crystal; symmetry; system; functional; result
CuxAg1−xAlS2 (x = 0.625); I-42d; statistically disordered mixed crystal; r²SCAN; "mean nearest-neighbor Cu–S bond distance 2.33 Å; mean nearest-neighbor Ag–S bond distance 2.52 Å"
ZnSnxGe1−xAs2 (x = 0.625); I-42d; statistically disordered mixed crystal; r2SCAN+rVV10; "mean nearest-neighbor Sn–As bond distance 2.60 Å; mean nearest-neighbor Ge–As bond distance 2.45 Å"
ZrxGe1−xO2 (x = 0.925); P21/c; statistically disordered mixed crystal; r²SCAN; "mean nearest-neighbor Zr–O bond distance 2.17 Å; mean nearest-neighbor Ge–O bond distance 2.11 Å"
Mn5Si2.25Ge0.75; P63/mcm; statistically disordered mixed crystal; r²SCAN; "mean nearest-neighbor Mn–Si bond distance 2.50 Å; mean nearest-neighbor Mn–Ge bond distance 2.54 Å; average Si–Si nearest-neighbor distance 2.80 Å; mean nearest-neighbor Si–Ge bond distance 2.84 Å; average Ge–Ge nearest-neighbor distance 2.88 Å"
(MgxPd1−x)2Si (x = 0.881); Fm-3m; statistically disordered mixed crystal; r²SCAN; "mean nearest-neighbor Mg–Si bond distance 2.73 Å; mean nearest-neighbor Pd–Si bond distance 2.61 Å"
Ti5Se3Te; I4/m; statistically disordered mixed crystal; r²SCAN; "mean nearest-neighbor Ti–Se bond distance 2.64 Å; mean nearest-neighbor Ti–Te bond distance 2.79 Å"
(AlxSc1−x)2O3 (x = 0.9375); R-3c; statistically disordered mixed crystal; r²SCAN; "mean nearest-neighbor Al–O bond distance 1.92 Å; mean nearest-neighbor Sc–O bond distance 2.06 Å"
HfxNb1−xO2 (x = 0.75); P21/c; statistically disordered mixed crystal; r²SCAN; "mean nearest-neighbor Hf–O bond distance 2.14 Å; mean nearest-neighbor Nb–O bond distance 2.13 Å"
CuxAg1−xAlSe2 (x = 0.875); I-42d; statistically disordered mixed crystal; r²SCAN; "mean nearest-neighbor Cu–Se bond distance 2.43 Å; mean nearest-neighbor Ag–Se bond distance 2.60 Å"
La2Sn0.5Zr1.5O7; Fd-3m; random alloy; r²SCAN; "mean nearest-neighbor Sn–O bond distance 2.08 Å; mean nearest-neighbor Zr–O bond distance 2.11 Å"
CuGaTeSe; I-42d; statistically disordered mixed crystal; r2SCAN+rVV10; "mean nearest-neighbor Cu–Te bond distance 2.54 Å; mean nearest-neighbor Cu–Se bond distance 2.42 Å; mean nearest-neighbor Ga–Te bond distance 2.61 Å; mean nearest-neighbor Ga–Se bond distance 2.46 Å"
Ca(VxAl1−x)2O4 (x = 0.75); P21/c; statistically disordered mixed crystal; r2SCAN+U; "mean nearest-neighbor V–O bond distance 2.04 Å; mean nearest-neighbor Al–O bond distance 1.95 Å"
Co2FeGa0.75Si0.25; Fm-3m; random alloy; r²SCAN; "mean nearest-neighbor Co–Ga bond distance 2.46 Å; mean nearest-neighbor Co–Si bond distance 2.41 Å"
CdTe1−xSx (x = 0.629); F-43m; statistically disordered mixed crystal; r2SCAN+rVV10; "mean nearest-neighbor Cd–Te bond distance 2.80 Å; mean nearest-neighbor Cd–S bond distance 2.55 Å"
Pb0.25Rh0.75O2; P42/mnm; random alloy; r²SCAN; "mean nearest-neighbor Pb–O bond distance 2.14 Å; mean nearest-neighbor Rh–O bond distance 1.98 Å"
AgxCu1−xGaO2 (x = 0.5); R-3m; statistically disordered mixed crystal; r²SCAN; "mean nearest-neighbor Ag–O bond distance 2.06 Å; mean nearest-neighbor Cu–O bond distance 1.89 Å"
Y2Mo0.25Ti1.75O7; Fd-3m; statistically disordered mixed crystal; r2SCAN+U; "mean nearest-neighbor Mo–O bond distance 2.03 Å; mean nearest-neighbor Ti–O bond distance 1.96 Å"
ScSi1−xGax (x = 0.767); Cmcm; statistically disordered mixed crystal; r²SCAN; "mean nearest-neighbor Sc–Si bond distance 2.87 Å; mean nearest-neighbor Sc–Ga bond distance 2.89 Å; average Si–Si nearest-neighbor distance 2.44 Å; mean nearest-neighbor Si–Ga bond distance 2.49 Å; average Ga–Ga nearest-neighbor distance 2.52 Å"
Ge0.875Fe0.125Se2; I-42d; random alloy; r2SCAN+rVV10; "mean nearest-neighbor Ge–Se bond distance 2.37 Å; mean nearest-neighbor Fe–Se bond distance 2.33 Å"
Bi12Ti0.333Sn0.667O20; I23; statistically disordered mixed crystal; r²SCAN; "mean nearest-neighbor Ti–O bond distance 1.83 Å; mean nearest-neighbor Sn–O bond distance 1.96 Å"
AgInxAl1−xTe2 (x = 0.5); I-42d; statistically disordered mixed crystal; r2SCAN+rVV10; "mean nearest-neighbor In–Te bond distance 2.80 Å; mean nearest-neighbor Al–Te bond distance 2.63 Å"
Ir1−xPdx (x = 0.508); Fm-3m; statistically disordered mixed crystal; r²SCAN; "average Ir–Ir nearest-neighbor distance 2.70 Å; mean nearest-neighbor Ir–Pd bond distance 2.75 Å; average Pd–Pd nearest-neighbor distance 2.74 Å"
CuAlxSc1−xO2 (x = 0.1); P63/mmc; statistically disordered mixed crystal; r²SCAN; "mean nearest-neighbor Al–O bond distance 1.95 Å; mean nearest-neighbor Sc–O bond distance 2.11 Å"
Cu2V0.5As1.5O7; C2/c; statistically disordered mixed crystal; r²SCAN; "mean nearest-neighbor V–O bond distance 1.72 Å; mean nearest-neighbor As–O bond distance 1.69 Å"